Simulation summary

We ran SevenNet-0 (machine-learned potential) on Zr2W3Al in R-3m, rhombohedral and found that its Hill-averaged shear modulus GH is 47.24 GPa, its Young's modulus (Voigt–Reuss–Hill average) is 130.8 GPa, its C11 is 284.3 GPa, its C12 is 189.1 GPa, its C13 is 136.2 GPa and its C33 is 238.2 GPa.

We ran PET-OMat-S (machine-learned potential) on HfTiNbAu in P4mm and found that its lowest zone-center optical phonon frequency (negative if imaginary) is 94.22 cm⁻¹.

When Cd4AsP7 in P2 is calculated with r²SCAN, the V/N is 22.8 Å³/atom.

We ran LDA on Li2Nb2Se3S in P3m1 and found that its V/N is 16.6 Å³/atom.